mBJ gives cubic Sr2ZrMnO6 (Fm-3m) (remark: not the ground state) a net spin moment of 0.3 μB per atom.
vdW-DF predicts that a (001)-cut slab of CoNi (thickness ≈ 8 Å, indexed as {10-11} in the underlying hexagonal cell, Ir substituted for the outermost Co) has a net spin moment of 0.8 μB per atom.
r²SCAN predicts that a (101)-oriented tetragonal U2SbN2 surface (I4/mmm) (film thickness 7.3 Å) has a net spin moment of 0.6 μB per atom.
r2SCAN+rVV10 predicts that the (001) surface of Ti5MnPt6 (Immm) (5.9 Å film) has a net spin moment of 0.7 μB per atom.
GGA-PBEsol gives a (10-10)-oriented trigonal Mn2ZnO6 surface (P-31m) (film thickness 12.4 Å) a net spin moment of 0.4 μB per atom.
GGA-PBEsol predicts that a (110)-oriented cubic NbMnRuIr surface (F-43m) (film thickness 6.5 Å) has a net spin moment of 0.9 μB per atom.
r²SCAN predicts that a (010)-oriented monoclinic CoTiRhSe4 surface (Cm) (film thickness 3.5 Å) has a net spin moment of 0.3 μB per atom.
WC gives a (110)-oriented tetragonal Co5Pd surface (P4/mmm) (film thickness 5.4 Å) a net spin moment of 1.6 μB per atom.
LDA predicts that a (001)-cut slab of Cr2ZrS4 (about 11 Å thick, orientation given in the ordered crystal's axes, with tellurium in place of the outermost sulfur) has a net spin moment of 0.4 μB per atom.
rev-vdW-DF2+U predicts that cubic DyTl (Pm-3m) has a net spin moment of 2.4 μB per atom.
r²SCAN gives a (110)-oriented tetragonal Hf2ZrCo3 surface (P4/mmm) (film thickness 4.4 Å) a net spin moment of 0.1 μB per atom.
GGA-PBEsol gives tetragonal FeIrPt6 (I4/mmm) a net spin moment of 0.6 μB per atom.
GGA-PBEsol predicts that a (001)-cut slab of Ir2O2F3 (about 11 Å thick, orientation given in the ordered crystal's axes, with chlorine in place of the outermost fluorine) has a net spin moment of 0.1 μB per atom.
r²SCAN predicts that tetragonal Y3Co2Ni (P4/mmm) has a net spin moment of 0.2 μB per atom.
HISS gives a (010)-oriented orthorhombic Ti2CrCN2 surface (Immm) (film thickness 8.3 Å) a net spin moment of 0.5 μB per atom.
mTASK predicts that a (100)-oriented tetragonal CoNi2Cu surface (I4/mmm) (film thickness 3.5 Å) has a net spin moment of 0.9 μB per atom.
BEEF-vdW predicts that a (110)-oriented cubic CoNiZnGe surface (F-43m) (film thickness 6.0 Å) (remark: doubtful) has a net spin moment of 0.0 μB per atom.
r2SCAN+rVV10 predicts that a (10-11)-oriented rhombohedral Nb7Mn6 surface (R-3m) (film thickness 12.6 Å) has a net spin moment of 1.0 μB per atom.
HSE predicts that tetragonal TaCo4Al3 (I4/mmm) has a net spin moment of 0.3 μB per atom.
SOGGA gives the (001) surface of CoPd2 (I4/mmm) (22.2 Å film) a net spin moment of 0.9 μB per atom.
HISS gives the (100) surface of Li2MnTeO6 (C2) (4.7 Å film) a net spin moment of 0.3 μB per atom.
HSE predicts that a (11-20)-oriented rhombohedral CrWN2 surface (R3m) (film thickness 4.3 Å) (remark: not the ground state) has a net spin moment of 1.0 μB per atom.
r²SCAN gives a (111)-oriented cubic VPd3 surface (Pm-3m) (film thickness 4.4 Å) a net spin moment of 0.6 μB per atom.
BEEF-vdW gives Fe5GaSn2 (Cmmm) a net spin moment of 1.3 μB per atom.